monoclinic CuSr<sub>2</sub> (space group C2/m) by r2SCAN+D3(BJ)-ATM → volume per atom 37.7 Å3/atom
monoclinic Cd<sub>3</sub>MgS<sub>3</sub>Se(010) surface (space group Cm), slab thickness = 10.3 Å by HSE06 → calculated smallest valence-to-conduction band gap at the same k-point 2.785 eV
monoclinic Y<sub>6</sub>Sb<sub>5</sub>Se(010) surface (space group C2/m), slab thickness = 12.8 Å by HSE03 → vacuum work function 3.86 eV
orthorhombic CoHfSi(001) surface (space group Pnma), slab thickness = 14.0 Å by r2SCAN+rVV10+SOC (remark: doubtful: it includes the strain energy of another functional's geometry) → surface energy γ 3.15 J/m^2
orthorhombic GaPd<sub>2</sub>Y (space group Pnma) by LDA → average DOS within approximately ±0.4 eV of the Fermi level 0.514 states/eV per atom
orthorhombic Ta<sub>2</sub>Zr<sub>2</sub>Mg<sub>5</sub> (space group Immm) by HSE06 → transverse wave speed c<sub>T</sub> in a polycrystalline solid 2.875 km/s, θ<sub>D</sub>^el 341.0 K
Hf2NbCr2N5 (space group R3m) by PBEsol+DMFT → highest long-lived on-site d-electron moment in the paramagnetic (PM) phase 2.748 μ_B, largest instantaneous d-electron local moment 2.999 μ_B
In3Ga5P7As (space group Cm), neutral P vacancy (site 4 of 7), 32-atom cell, from the pure elements by r2SCAN+SOC (remark: doubtful: it includes the strain energy of another functional's geometry) → ΔE<sub>f</sub> 3.26 eV
rhombohedral Al<sub>3</sub>Ga<sub>2</sub>N<sub>3</sub>P<sub>2</sub> (space group R3m), Al-site Ge (GeAl) (next to 1 N), substitution level 1/12 by HSE06 → average DOS within approximately ±0.4 eV of the Fermi level 0.073 states/eV per atom
BaPb3 (space group R-3m) by PBEsol → volume per atom 32.5 Å3/atom
hexagonal BiInMg<sub>14</sub> (space group P-6m2), Mg-site Li (LiMg) (next to 1 Bi, 1 In and 10 Mg), substitution level 1/42 by r2SCAN (remark: doubtful) → average DOS within approximately ±0.4 eV of the Fermi level 0.372 states/eV per atom
monoclinic HgKSe(001) surface (space group C2/m), slab thickness = 21.7 Å by LDA → E<sub>vac</sub> − E<sub>VBM</sub> 3.56 eV
tetragonal Co<sub>3</sub>ZrSc<sub>2</sub> (space group P4/mmm) by SevenNet-0 (machine-learned potential) → heat of formation -0.38 eV per atom
orthorhombic perovskite BTO, Ba-site Y (YBa), substitution level 1/8 by WC (remark: doubtful: it includes the strain energy of another functional's geometry) → energy of substitution -0.36 eV
Hf4RhCu (space group P4/mmm), (101) surface, 12.2 Å film by r2SCAN → mean distance to the closest neighbouring atom 2.740 Å, distance between the top and bottom atomic planes of the slab 11.18 Å, minimum distance between any two atoms 2.576 Å
cubic Co<sub>4</sub>IrTi (space group F-43m), Co-site Fe (FeCo), substitution level 1/16 by PET-OMat-S (machine-learned potential) → energy of substitution -0.08 eV
trigonal PtSn<sub>4</sub>S<sub>8</sub>Se<sub>2</sub> (space group P3m1), Sn-site Sb (SbSn) (site 2 of 4), 8.33% Sb substitution by LDA → calculated HOMO-LUMO gap 0.000 eV
tetragonal Cr<sub>2</sub>MoNbC<sub>2</sub> (space group P4mm) by OFR2 → average DOS within approximately ±0.4 eV of the Fermi level 0.650 states/eV per atom
Ta2VW3 (space group P4/mmm), neutral W vacancy (14-fold site), 24-atom cell by HSE06 → average DOS within approximately ±0.4 eV of the Fermi level 0.733 states/eV per atom
cubic OsAcRb<sub>2</sub>O<sub>6</sub>(110) surface (space group Fm-3m), slab thickness = 9.2 Å by PBEsol → vacuum work function 3.57 eV
trigonal GaInNi<sub>4</sub>Zr<sub>2</sub>(10-10) surface (space group P-3m1), slab thickness = 10.8 Å by HSE06 → vacuum work function 3.74 eV
beta-triuranium octaoxide by PBEsol0 → calculated HOMO-LUMO gap 2.934 eV, largest single-site spin moment (m<sub>max</sub>) 0.865 μ_B
orthorhombic PtCoFe<sub>2</sub>B<sub>2</sub> (space group Fmm2) by PBEsol (remark: without LO-TO splitting) → top zone-centre optical mode 524 1/cm
orthorhombic CuLaCaSe<sub>2</sub>Te (space group Cmcm), Cu-site Zn (ZnCu), substitution level 1/6 by HSE06 → energy of substitution 0.75 eV
tetragonal Al<sub>4</sub>CoRh<sub>5</sub>(110) surface (space group P4/mmm), slab thickness = 4.2 Å by HSE06 (remark: doubtful) → vacuum work function 4.67 eV
cubic VNbRbCsN<sub>4</sub> (space group F-43m) by PET-OMAD-S (machine-learned potential) → bulk modulus B 104 GPa
trigonal Al<sub>3</sub>CuZr<sub>3</sub>Si<sub>2</sub> (space group P31m), Al-site Pb (PbAl), substitution level 1/9 by r2SCAN+SOC → energy of substitution 2.37 eV
tetragonal Pd<sub>6</sub>CrV (space group P4/mmm), neutral Cr-on-Pd antisite (Cr<sub>Pd</sub>) (next to 4 Cr and 8 Pd), 32-atom simulation cell by PBEsol → average DOS within approximately ±0.4 eV of the Fermi level 1.011 states/eV per atom, near-E<sub>F</sub> spin polarization 62.60 %, net spin magnetization integrated over the cell 20.17 μ_B, largest single-site spin moment (m<sub>max</sub>) 3.088 μ_B
orthorhombic BiLaO<sub>2</sub>IBr (space group Imm2) by evGW0@r2SCAN → calculated band gap 3.36 eV
tetragonal Zn<sub>2</sub>Cd<sub>3</sub>Te<sub>5</sub> (space group I-4m2) by r2SCAN → heat of formation -0.55 eV per atom
triclinic W<sub>2</sub>CuSrO<sub>8</sub> (space group P-1), Sr-site La (LaSr), substitution level 1/4 by r2SCAN+rVV10 → net spin magnetization integrated over the cell 3 μ_B, largest single-site spin moment (m<sub>max</sub>) 0.604 μ_B
In3GaPSb3 (space group R3m), Se substituting for P, 1 in 4 by PBEsol → energy of substitution -0.35 eV